First-principles data

compound  space group  case  functional  average DOS within approximately ±0.4 eV of the Fermi level [states/eV per atom]
orthorhombic Cu2CaO3  Pmmn  -  optB88-vdW  0.299
trigonal Ga2In4N3As3  P3m1  +2.25% isotropic strain within the (0001) plane  HSE06  0.081
monoclinic ZnAgLaSr  Cm  -  MS-B86bl  0.898
monoclinic ordered TaRhAs0.75P0.25  Pm  -  r²SCAN+rVV10  0.523